{"formula": "the gas-phase reaction Ge(NMe2)2(OH)2 → Ge(NMe2)(OH)2 + NMe2", "xc": "r²SCAN-D4//PBE0-D3(BJ)", "remark": "not checked against measurements", "bond dissociation enthalpy, ΔH_298 [kJ mol⁻¹]": 264.3}
{"formula": "the gas-phase reaction InH2(OH) → InH(OH) + H", "xc": "PBE0-D3(BJ)", "remark": "not checked against measurements", "bond dissociation enthalpy, ΔH_298 [kJ mol⁻¹]": 277.8, "reaction entropy ΔS_r (298 K, 1 bar) [J/(mol K)]": 114}
{"formula": "gas-phase reaction Hf(NMe2)(OH)3 → Hf(NMe2)(OH)2 + OH", "xc": "r²SCAN-D4//PBE0-D3(BJ)", "remark": "not checked against measurements", "bond dissociation enthalpy, ΔH_298 [kJ mol⁻¹]": 521.4}
{"formula": "gas-phase reaction La(SMe)3 → La(SMe)2 + SMe", "xc": "ωB97M(2)//PBE0-D3(BJ)", "remark": "not checked against measurements", "bond dissociation enthalpy, ΔH_298 [kJ mol⁻¹]": 370.8}
{"formula": "gas-phase reaction SiMe3Br → SiMe2Br + Me", "xc": "ωB97M(2)//PBE0-D3(BJ)", "bond dissociation enthalpy, ΔH_298 [kJ mol⁻¹]": 392.8}
{"formula": "the gas-phase reaction Nb(NtBu)(NMe2)3 → Nb(NtBu)(NMe2)2 + NMe2", "xc": "ωB97M(2)//PBE0-D3(BJ)", "remark": "not checked against measurements", "bond dissociation enthalpy, ΔH_298 [kJ mol⁻¹]": 357.0}
{"formula": "the gas-phase reaction Cu(nacnac)(PMe3) → Cu(nacnac) + PMe3", "case": "nacnac: N,N'-dimethyl-2,4-pentanediiminato", "xc": "r²SCAN-D4//PBE0-D3(BJ)", "remark": "this method missed its lab check", "bond dissociation enthalpy, ΔH_298 [kJ mol⁻¹]": 160.9}
{"formula": "gas-phase reaction P(iPr)Cl2 → PCl2 + iPr", "xc": "ωB97M(2)//PBE0-D3(BJ)", "bond dissociation enthalpy, ΔH_298 [kJ mol⁻¹]": 287.2}
{"formula": "the gas-phase reaction YCp3(SMe2) → YCp3 + Me2S", "xc": "r²SCAN-D4//PBE0-D3(BJ)", "remark": "not checked against measurements", "bond dissociation enthalpy, ΔH_298 [kJ mol⁻¹]": 64.1}
{"formula": "gas-phase reaction TaCl4(OSiH3) → TaCl3(OSiH3) + Cl", "xc": "CCSD(T)//PBE0-D3(BJ)", "bond dissociation enthalpy, ΔH_298 [kJ mol⁻¹]": 371.5}
{"formula": "the gas-phase reaction As(NCO)3 → As(NCO)2 + NCO", "xc": "ωB97M-V//PBE0-D3(BJ)", "remark": "not checked against measurements", "bond dissociation enthalpy, ΔH_298 [kJ mol⁻¹]": 313.8, "Gibbs free energy of reaction at 298 K and 1 bar [kJ mol⁻¹]": 264, "Gibbs free energy of reaction at 500 K and 1 bar [kJ mol⁻¹]": 228, "Gibbs free energy of reaction at 700 K and 1 bar [kJ mol⁻¹]": 193}
{"formula": "gas-phase reaction Cr(CO)5(py) → Cr(CO)5 + pyridine", "case": "py: pyridine", "xc": "r²SCAN-D4//PBE0-D3(BJ)", "remark": "this method missed its lab check", "bond dissociation enthalpy, ΔH_298 [kJ mol⁻¹]": 144.2}
{"formula": "gas-phase reaction AlBr3(PMe3) → AlBr3 + PMe3", "xc": "ωB97M(2)//PBE0-D3(BJ)", "remark": "this method missed its lab check", "bond dissociation enthalpy, ΔH_298 [kJ mol⁻¹]": 150.1}
{"formula": "gas-phase reaction TeCl(NEt2) → TeCl + NEt2", "xc": "CCSD(T)//PBE0-D3(BJ)", "remark": "not checked against measurements; spin-orbit coupling is treated only roughly", "bond dissociation enthalpy, ΔH_298 [kJ mol⁻¹]": 199.2}
{"formula": "gas-phase reaction HfBr4 → HfBr3 + Br", "xc": "r²SCAN-D4//PBE0-D3(BJ)", "remark": "not checked against measurements", "bond dissociation enthalpy, ΔH_298 [kJ mol⁻¹]": 435.8}
{"formula": "gas-phase reaction ZrCl3(SH) → ZrCl3 + SH", "xc": "CCSD(T)//PBE0-D3(BJ)", "remark": "not checked against measurements", "bond dissociation enthalpy, ΔH_298 [kJ mol⁻¹]": 357.3}
{"formula": "the gas-phase reaction BMe2(OPh) → BMe2 + OPh", "xc": "ωB97M(2)//PBE0-D3(BJ)", "remark": "not checked against measurements", "bond dissociation enthalpy, ΔH_298 [kJ mol⁻¹]": 500.9}
{"formula": "the gas-phase reaction Pb(OEt)2 → Pb(OEt) + OEt", "xc": "PBE0-D3(BJ)", "remark": "not checked against measurements", "bond dissociation enthalpy, ΔH_298 [kJ mol⁻¹]": 255.9, "reaction entropy ΔS_r (298 K, 1 bar) [J/(mol K)]": 186}
{"formula": "gas-phase reaction Pd(CO)2 → Pd(CO) + CO", "xc": "CCSD(T)//PBE0-D3(BJ)", "remark": "not checked against measurements", "bond dissociation enthalpy, ΔH_298 [kJ mol⁻¹]": 136.3}
{"formula": "gas-phase reaction ZnH2 → ZnH + H", "xc": "CCSD(T)//PBE0-D3(BJ)", "bond dissociation enthalpy, ΔH_298 [kJ mol⁻¹]": 339.8}
{"formula": "the gas-phase reaction AlMe2(NC4H8) → AlMe2 + NC4H8", "case": "NC4H8: pyrrolidino", "xc": "r²SCAN-D4//PBE0-D3(BJ)", "remark": "not checked against measurements", "bond dissociation enthalpy, ΔH_298 [kJ mol⁻¹]": 360.8}
{"formula": "gas-phase reaction CoCp(CO)(CNMe) → CoCp(CNMe) + CO", "case": "CNMe: methyl isocyanide", "xc": "ωB97M-V//PBE0-D3(BJ)", "remark": "this method missed its lab check; unsure, as CCSD(T) disagrees", "bond dissociation enthalpy, ΔH_298 [kJ mol⁻¹]": 105.8, "Gibbs free energy of reaction at 298 K and 1 bar [kJ mol⁻¹]": 58, "Gibbs free energy of reaction at 500 K and 1 bar [kJ mol⁻¹]": 25, "Gibbs free energy of reaction at 700 K and 1 bar [kJ mol⁻¹]": -8}
{"formula": "the gas-phase reaction SnCl4(thf) → SnCl4 + THF", "case": "thf: tetrahydrofuran", "xc": "CCSD(T)//PBE0-D3(BJ)", "remark": "not checked against measurements", "bond dissociation enthalpy, ΔH_298 [kJ mol⁻¹]": 52.4}
{"formula": "gas-phase reaction Ru(hfac)3 → Ru(hfac)2 + hfac", "case": "hfac: hexafluoroacetylacetonato", "xc": "PBE0-D3(BJ)", "remark": "not checked against measurements", "bond dissociation enthalpy, ΔH_298 [kJ mol⁻¹]": 325.7, "reaction entropy ΔS_r (298 K, 1 bar) [J/(mol K)]": 236}